DFT results

r2SCAN predicts that cubic Ge6 Ru7 Zr4 [Im-3m, No. 229] has a bulk modulus K of 202 GPa.

r²SCAN+U gives FeRh2O6 [P-31m] a bulk modulus K of 190 GPa.

r²SCAN+rVV10 predicts that monoclinic Ba6 O2 Rh1 [C2/m, No. 12] has a bulk modulus K of 11 GPa.

r2SCAN gives Ru2InGe [P4/mmm] a bulk modulus K of 200 GPa.